Computed values

PBE run on Ta2Nb2WC5 in R-3m (remark: doubtful: the k-mesh, or the interpolation on it, may be too coarse) finished: electronic density of states near the Fermi level (within about 0.2 eV) = 0.367 states/eV per atom
HSE06 run on trigonal ordered Hf0.5Zr0.5Se2 in P-3m1, trigonal, ε_biax = -1% in the (0001) plane finished: theoretical VBM–CBM gap = 0.67 eV
PBE run on Bi2ScAlO6 in P4/mmm (remark: doubtful) finished: orientationally averaged effective hole mass (harmonic average) = 1.497 m_e
PBE run on tetragonal CsLaSb2O7 in P4/mmm, tetragonal finished: volume per atom = 16.5 Å³/atom
PBE run on orthorhombic PZT 50/50 (Pb2ZrTiO6) in Pmm2, orthorhombic finished: cell length a = 4.022 Å, lattice parameter b = 7.971 Å, length of lattice vector c = 4.468 Å, density = 7.529 g cm⁻³, ⟨dNN⟩ = 2.039 Å, min. Pb–1NN distance = 2.479 Å
PBEsol run on orthorhombic Pt-Cu-Al compound PtCu3Al8 in C222, orthorhombic finished: maximum first-shell bond length around copper = 2.618 Å
PBEsol run on Zr3S2Se4, nanosheet, at the lattice parameters of Sn3S2Se4 (remark: doubtful) finished: ionization potential (IP) = 5.86 eV
PBE+U run on monoclinic TlVOF3 in P2_1, monoclinic finished: magnetic moment = 0.17 Bohr magnetons per atom